r2SCAN + spin-orbit coupling run on Hf2ZrSe6 (C2/m), holes (remark: The undoped crystal's own electrons and holes change the coefficient by 10 μV/K or more up to 10¹⁸ per cm³ at 600 K and up to 10¹⁹ at 900 K, and the second set's often at heavier doping and lower temperature too. Those values hang on the gap, and on giving electrons and holes the same relaxation time. r2SCAN usually makes a gap too narrow. HSE06 gives these bands a gap of 0.77 eV) finished: thermoelectric power at 600 K and a carrier density of 1e+18 cm⁻³ = 282 uV/K, thermoelectric power at 600 K and a carrier density of 1e+19 cm⁻³ = 335 uV/K, thermoelectric power at 600 K and a carrier density of 1e+20 cm⁻³ = 174 uV/K, thermoelectric power at 600 K and a carrier density of 1e+21 cm⁻³ = 62 uV/K
r²SCAN run on rock-salt hafnium carbide, T = 600 K finished: median mean free path of heat carriers = 44 nm, median group velocity of heat-carrying phonons = 2.4 km/s, median τph (heat carriers) = 16 ps
r²SCAN run on CuAl3P2Se2 (P-4m2) finished: combined compliance S11 + S12 (0 K) = 8.87 1/TPa, elastic compliance S13 at 0 K = -4.86 1/TPa, elastic compliance S33 at 0 K = 14.3 1/TPa
HSE06 + spin-orbit coupling run on Cu2CdGeTe3Se (Cm) finished: relaxation-time-normalized electrical conductivity of the undoped crystal along its most conductive axis at room temperature = 4.9e-05 ×10¹⁸ per Ω m s, relaxation-time-normalized electrical conductivity of the undoped crystal along its most conductive axis at 600 K = 0.023 ×10¹⁸ per Ω m s, relaxation-time-normalized electrical conductivity of the undoped crystal along its most conductive axis at 900 K = 0.24 ×10¹⁸ per Ω m s, second-highest principal conductivity over scattering time at room temperature without doping = 3.3e-05 ×10¹⁸ per Ω m s, second-highest principal conductivity over scattering time at 600 K without doping = 0.017 ×10¹⁸ per Ω m s, second-highest principal conductivity over scattering time at 900 K without doping = 0.18 ×10¹⁸ per Ω m s
r2SCAN+rVV10 run on Ba2CaAl2P4 (C2/m) finished: average on-site force constant of Ba = 63 N/m, average on-site force constant of Ca = 91 N/m, average on-site force constant of Al = 147 N/m, average on-site force constant of P = 122 N/m
HSE06 + spin-orbit coupling run on triclinic tungsten trioxide (P-1), electrons as charge carriers finished: thermoelectric power at room temperature and a carrier density of 1e+18 cm⁻³ = -560 uV/K, thermoelectric power at room temperature and a carrier density of 1e+19 cm⁻³ = -362 uV/K, thermoelectric power at room temperature and a carrier density of 1e+20 cm⁻³ = -165 uV/K, thermoelectric power at room temperature and a carrier density of 1e+21 cm⁻³ = -27 uV/K
r²SCAN run on PbSbO2I (Cmcm) finished: hole polaron coupling constant α = 3.0, electron polaron coupling constant α = 1.7
HSE06 + spin-orbit coupling run on Ba3Rh(CN)3 (P63/m), holes finished: (PF/τ)_max (300 K) = 18 ×10¹⁰ W/(m K² s), (PF/τ)_max (600 K) = 27 ×10¹⁰ W/(m K² s), (PF/τ)_max (900 K) = 31 ×10¹⁰ W/(m K² s)